First-principles data

gas-phase dissociative electron attachment e⁻ + Mg(NH2)(OtBu) → Mg(OtBu) + NH2⁻ by r²SCAN-D4//ωB97X-D3(BJ) (remark: not checked against measurements) -> 0 K thermochemical threshold energy 2.76 eV
gas-phase dissociative ionization e⁻ + MoCl4(OEt) → MoCl4 + OEt⁺ (rearranged) + 2 e⁻ by ωB97M-V//ωB97X-D3(BJ) (remark: not checked against measurements) -> 0 K thermochemical threshold energy 8.44 eV
the gas-phase dissociative ionization e⁻ + GeH3(NH2) → GeH2(NH2) + H⁺ + 2 e⁻ by r²SCAN-D4//ωB97X-D3(BJ) (remark: not checked against measurements) -> 0 K thermochemical threshold energy 16.88 eV
gas-phase dissociative ionization e⁻ + AlCl(NMe3) → AlCl⁺ + NMe3 + 2 e⁻ by CCSD(T)//ωB97X-D3(BJ) (remark: not checked against measurements) -> 0 K thermochemical threshold energy 9.90 eV
gas-phase dissociative ionization e⁻ + ZrEtCl3 → ZrCl3 + C2H5⁺ + 2 e⁻ by B2GP-PLYP-D3(BJ)//ωB97X-D3(BJ) (remark: not checked against measurements) -> 0 K thermochemical threshold energy 10.94 eV
dipolar dissociation (DD) channel e⁻ + MnH(CO)3 → H⁻ + [Mn(CO)3]⁺ + e⁻ (gas phase) by PBE0-D3(BJ)//ωB97X-D3(BJ) (remark: not checked against measurements; a ground state's spin is unsure) -> 0 K thermochemical threshold energy 8.49 eV
dissociative ionization of gaseous MoHCl2 into MoHCl + Cl⁺ + 2 e⁻ by electron impact by PBE0-D3(BJ)//ωB97X-D3(BJ) (remark: not checked against measurements) -> 0 K thermochemical threshold energy 16.89 eV
gas-phase dissociative ionization e⁻ + BiMe3 → BiMe2 + CH3⁺ + 2 e⁻ by PBE0-D3(BJ)//ωB97X-D3(BJ) (remark: not checked against measurements) -> 0 K thermochemical threshold energy 12.14 eV
the gas-phase dissociative electron attachment e⁻ + MnI(CO)2 → Mn(CO)2 + I⁻ by PBE0-D3(BJ)//ωB97X-D3(BJ) (remark: not checked against measurements) -> 0 K thermochemical threshold energy -0.02 eV
electron-impact dissociative attachment of SiF3Cl gas forming SiF3 and Cl⁻ by PBE0-D3(BJ)//ωB97X-D3(BJ) (remark: not checked against measurements) -> 0 K thermochemical threshold energy 1.39 eV
dissociative electron attachment to gas-phase RhH(CO) producing RhH⁻ and CO by B2GP-PLYP-D3(BJ)//ωB97X-D3(BJ) (remark: not checked against measurements; spin-contaminated) -> 0 K thermochemical threshold energy 1.69 eV
gas-phase ion-pair formation e⁻ + GaCl2(NEtMe) → GaCl2⁻ + NEtMe⁺ (rearranged) + e⁻ by ωB97M-V//ωB97X-D3(BJ) (remark: not checked against measurements) -> 0 K thermochemical threshold energy 5.18 eV